DFT results

Crystal & Case & Method & Remark & Result \\
\hline
AlP (F-43m) with Be on 6.25% of the Al sites (1.5×10²¹ cm⁻³) & periodic array of neutral dopants, at the undoped r2SCAN lattice, no spin-orbit coupling & HSE06 on r2SCAN geometries & not checked against measurements & Fermi velocity relative to that of the undoped band, corrected for supercell zone folding 1.02; Bloch character of the unfolded band at the Fermi energy 92 %; relative Be weight in the band's Fermi-surface states 2.3 %; band weight on replaced host atom (undoped, at FS) 1.1 % \\
γ-InSe (R3m) doped with Si on 3.12% of the In sites (5.3×10²⁰ cm⁻³) & bulk layered host, neutral dopants in periodic supercell geometry at the site neighboring 3 Se and 1 In (top half of the layer in z), lattice held at undoped r2SCAN+rVV10 values, site sym. 3m, w/o SOC & r2SCAN on r2SCAN+rVV10 geometries & not checked against measurements; another form is close in energy, and other methods may prefer it & Fermi velocity relative to that of the undoped band, corrected for supercell zone folding 0.92; Bloch character of the unfolded band at the Fermi energy 93 %; relative Si weight in the band's Fermi-surface states 2.6 %; band weight on replaced host atom (undoped, at FS) 1.3 % \\
rutile GeO2 (P42/mnm) with a 6.25% Ti fraction on the Ge sublattice (2.2×10²¹ cm⁻³) & periodic charge-neutral doping, pristine r2SCAN lattice constants, SOC not included & r2SCAN & not checked against measurements & folding-corrected conduction band slope dE/dk relative to the undoped band's, at the energy one electron per dopant would fill up to 1; unfolded CB spectral weight at E_F assuming 1 e⁻ per dopant 90 %; fraction of conduction-band weight on titanium at the level one electron per dopant would fill to 2.2 %; host CB weight on the substitution site before doping (at E_F for one electron per dopant) 3.3 % \\
MgZnO2 (Pmc2₁) with 6.25% Nb substitution for Zn (1.3×10²¹ cm⁻³) & ordered alloy, periodic dopants in charge state q = 0, undoped lattice parameters from r2SCAN, w/o SOC & HSE06 on r2SCAN geometries & not checked against measurements & Fermi velocity relative to that of the undoped band, corrected for supercell zone folding 1; Bloch character of the unfolded band at the Fermi energy 94 %; relative Nb weight in the band's Fermi-surface states 2.7 %; band weight on replaced host atom (undoped, at FS) 1.9 % \\
AlSb (F-43m) with a substitutional selenium concentration of 1.1×10²¹ cm⁻³ (6.25% of the antimony sublattice) & neutral dopant repeated periodically, cell clamped at the dopant-free r2SCAN+rVV10 lattice, SO coupling ignored & HSE06 on r2SCAN geometries & not checked against measurements; its carriers are neither clearly free nor bound & folding-corrected conduction band slope dE/dk relative to the undoped band's, at the energy one electron per dopant would fill up to 0.91; unfolded CB spectral weight at E_F assuming 1 e⁻ per dopant 61 %; fraction of conduction-band weight on selenium at the level one electron per dopant would fill to 7.7 %; host CB weight on the substitution site before doping (at E_F for one electron per dopant) 3.4 % \\
2H-WSe2 (P63/mmc) with C on 2.08% of the Se sites (6.7×10²⁰ cm⁻³) & bulk layered crystal, periodic array of neutral dopants, at the undoped r2SCAN+rVV10 lattice, no spin-orbit coupling & r2SCAN on r2SCAN+rVV10 geometries & not checked against measurements & band velocity relative to the undoped band's, corrected for the dopant array's band folding, valence band, at the level one hole per dopant would reach 0.70; spectral weight retained by the unfolded valence band at the level one hole per dopant would reach 81 %; C character of the VB at the one-hole-per-dopant Fermi level 1.4 %; original-atom share of the valence band before doping at the one-hole-per-dopant level 0.5 % \\
InGaZnO4:As (R3m, 11.1% substitution on the In site, [As] = 1.4×10²¹ cm⁻³) & non-SOC calculation, crystal with distinct Ga and Zn layers, ordered array of charge-neutral dopants, local symmetry C_s, undoped lattice constants from r2SCAN & HSE06 on r2SCAN geometries & not checked against measurements; another form is close in energy, and other methods may prefer it & folding-corrected conduction band slope dE/dk relative to the undoped band's, at the energy one electron per dopant would fill up to 0.93; unfolded CB spectral weight at E_F assuming 1 e⁻ per dopant 88 %; fraction of conduction-band weight on arsenic at the level one electron per dopant would fill to 2.0 %; host CB weight on the substitution site before doping (at E_F for one electron per dopant) 2.9 % \\
BP (F-43m) with Te replacing 1.56% of the P atoms (6.7×10²⁰ cm⁻³) & periodic charge-neutral doping, pristine r2SCAN lattice constants, SOC not included & LAK on r2SCAN geometries & not checked against measurements & Fermi velocity relative to that of the undoped band, corrected for supercell zone folding 1; Bloch character of the unfolded band at the Fermi energy 98 %; relative Te weight in the band's Fermi-surface states 3.7 %; band weight on replaced host atom (undoped, at FS) 1.0 % \\